Calculated properties

TiVNi2Si4 [I4/mmm, tetragonal]; MACE-MPA-0 (machine-learned potential); bulk modulus B0: 177 GPa
Ga3AlSb3As [Amm2, orthorhombic]; MACE-MPA-0 (machine-learned potential); bulk modulus B0: 51 GPa
SrRuNiO6 [P312]; SevenNet-l3i5 (machine-learned potential); bulk modulus B0: 97 GPa
Nb2VAu [P4/mmm]; MACE-MPA-0 (machine-learned potential); bulk modulus B0: 145 GPa
RuRh3 [I4/mmm]; DFT (PBEsol); bulk modulus B0: 309 GPa
CaZrP [P4/nmm, tetragonal]; DFT (PBEsol); bulk modulus B0: 77 GPa
MnCr2WO8 [Cmmm, orthorhombic]; DFT (PBEsol) (remark: not the ground state); bulk modulus B0: 212 GPa
ScAl3Te6 [R3, rhombohedral]; DFT (r2SCAN); bulk modulus B0: 41 GPa
BaSb2O6 [P-31m]; hybrid DFT (HSE06); bulk modulus B0: 97 GPa
Nb3VB4 [Cm, monoclinic]; PET-MAD-S 1.6 (machine-learned potential); bulk modulus B0: 229 GPa
Ti2NbSi6 [C222, orthorhombic]; MACE-MPA-0 (machine-learned potential); bulk modulus B0: 191 GPa
AgCdHgAlTe4 [I-4]; DFT (PBEsol); bulk modulus B0: 45 GPa
InAlSe3 [R3m, rhombohedral]; rVV10; bulk modulus B0: 36 GPa
VNi2Ge [P21/m, monoclinic]; DFT (PBEsol); bulk modulus B0: 199 GPa
Cu3Al4 [R3m, rhombohedral]; DFT (PBEsol); bulk modulus B0: 111 GPa
SrMg2Rh2 [I4/mmm, tetragonal]; hybrid DFT (HSE06); bulk modulus B0: 69 GPa
GaAl3P3Bi [R3m]; DFT (PBEsol); bulk modulus B0: 71 GPa
TlAsTe2 [R-3m, rhombohedral]; DFT (PBEsol) (remark: doubtful: it relaxed to a cell whose proportions differ from the given one's by over 8%); bulk modulus B0: 40 GPa
Sc6As4TeS [C2/m, monoclinic]; hybrid DFT (HSE06); bulk modulus B0: 90 GPa
SrMn2Ge2 [Fmmm]; DFT (r2SCAN); bulk modulus B0: 59 GPa
Hg2Zn3SeS2Te2 [Cm, monoclinic]; PET-OMat-S (machine-learned potential); bulk modulus B0: 47 GPa
Ru2Pd2SbAs [P-4m2]; DFT (PBEsol); bulk modulus B0: 182 GPa
InAlTe3 [P21/c, monoclinic]; DFT (PBEsol); bulk modulus B0: 23 GPa
MgCd3TeSe3 [R3m]; MACE-MPA-0+D3(BJ) (machine-learned potential); bulk modulus B0: 43 GPa
BaMoWO6 [P312, trigonal]; MACE-MPA-0 (machine-learned potential); bulk modulus B0: 75 GPa
SrYPt2P2 [P-3m1, trigonal]; DFT (PBEsol); bulk modulus B0: 112 GPa
BaAl4O7 [P63/m, hexagonal]; hybrid DFT (HSE06); bulk modulus B0: 167 GPa
LaHfAs2 [R-3m, rhombohedral]; PET-OMat-S (machine-learned potential); bulk modulus B0: 93 GPa
LaY2Lu3N6 [C2/m, monoclinic]; DFT (r2SCAN); bulk modulus B0: 167 GPa
NiAgCu2In2 [P3m1, trigonal]; DFT (PBEsol); bulk modulus B0: 123 GPa
Ge5Se6 [C2/m, monoclinic]; PET-OMat-S (machine-learned potential); bulk modulus B0: 37 GPa
ScZr5N6 [C2/m, monoclinic]; DFT (PBEsol); bulk modulus B0: 261 GPa